DFT results

formula; case; method; remark; O 1s binding energy relative to the average for oxygen in the defect-free film [eV]
amorphous Ga-Zn oxide (Ga:Zn = 1:5); "O atom (neighbours Zn at 1.87 Å (which has 3 O), Zn at 1.93 Å (4 O), Zn at 1.98 Å (4 O), Zn at 2.29 Å (4 O); 2.61 Å from the defect) at interstitial H (charge -1; as H on metal; nearest metals Zn at 1.7 Å, Zn at 1.7 Å, Ga at 2.9 Å, Zn at 3.2 Å and Zn at 3.2 Å)"; r2SCAN ΔSCF; "not checked against measurements; a learned potential made the glass; usually not the lowest form at this charge; without the cell's charged background, about 0.2 eV higher per unit of positive charge"; -0.32